Task: estimate the r²SCAN ΔSCF on r²SCAN+rVV10 geometries result for a surface Hf atom (bonded to 5 O and N, and to O of the adsorbate; 1.1 Å below the adsorbate-free surface's top heavy atom) beside intact adsorbed hexafluoroacetylacetone (enol) on aminated monoclinic HfO2(001) slab with 3.8 NH2 and 3.8 OH per nm², both in bridge sites (coverage 0.95 × 10¹⁴ cm⁻²) (remark: its lab check passed, but had no case like this; the surface is metastable, as it has a lower form; at best metastable, as a reacted form is lower; a bond of the surface opens; less sure for a transition metal in a compound).
Answer: XPS chemical shift of Hf 4f7/2 from the substrate component -0.11 eV, initial-state contribution to the Hf 4f7/2 core-level shift relative to the substrate peak -0.24 eV and core-hole screening contribution to the Hf 4f7/2 BE shift relative to the substrate signal 0.13 eV